Calculated properties

We ran PBEsol on WO3 in Pm-3m (+2% biaxial strain in the (110) plane, other dimensions held) (remark: without LO-TO splitting) and found that its ω$_{max}$(Γ) is 548 cm-1.
We ran MACE-MPA-0 (machine-learned potential) on ZrTaNb$_4$N$_6$ in No. 156 and found that its bulk modulus B$_0$ is 377 GPa.